In the lab, bulk GaAgS2 (chalcopyrite, I-42d) shows a band gap of 2.73 eV (300 K). When a (110) slab of tetragonal GaAgS₂ (10.0 Å film) is calculated with r2SCAN+D4, the computed band gap is 2.1 eV.